Simulation summary

At the rev-vdW-DF2 level, a free-standing 2D crystal of kermesite (antimony oxysulfide) in P-1, No. 2 (2 monolayers) shows a CBM effective mass of 1.15 m0.
According to LMBJ, CaGa2As2O7 in R32 has a CBM effective mass of 1.71 m0.
At the PBEsol level, Li4Zn2SiGeS8 in C2 (remark: doubtful) shows a CBM effective mass of 0.59 m0.
At the r²SCAN+D3(BJ)-ATM level, SrBeSbH in P3m1, No. 156 shows a CBM effective mass of 0.48 m0.
At the PBEsol level, In₃Ga₃AsP₅ in Pm, No. 6 shows a CBM effective mass of 0.08 m0.
According to r2SCAN, Ba5Ta3NbO15 in P3m1 has a CBM effective mass of 0.91 m0.
According to TASK, ZrSe2 in P63mc has a CBM effective mass of 0.64 m0.
According to HSE06, Li₂AgAsSeS₃ in Cm, No. 8 (remark: doubtful) has a CBM effective mass of 0.58 m0.